DFT results

Within HSE06 on r2SCAN geometries, a Ga atom (bonded to 5 O; 3.52 Å from the defect) at an O vacancy holding two H (charge +2; as one H on metal and a hydroxyl; the missing O was bonded to 1 In and 2 Ga; nearest metals Ga at 1.7 Å, In at 2.2 Å, Ga at 2.5 Å, Zn at 3.0 Å and Ga at 3.5 Å) in low-density amorphous InGaZnO$_{4}$ (5.53 g/cm³) (remark: such values missed their lab check; a learned potential made the glass) is found to have a ⁷¹Ga quadrupolar coupling constant C_Q of -26.1 MHz. A Ga atom (bonded to 4 O at 1.81 to 1.92 Å) (the highest in coupling of 3 such) in amorphous In-Ga-Zn oxide (In:Ga:Zn = 1:2:1) (defect-free, quenched sample 2) was studied in LAK on r2SCAN geometries (remark: such values missed their lab check; a learned potential made the glass), where its ⁷¹Ga quadrupolar coupling constant C_Q equals 18.6 MHz.